Simulation summary

PBEsol predicts that Ga3Ni4Mg (No. 166) has a volume of 12.2 Å³ per atom.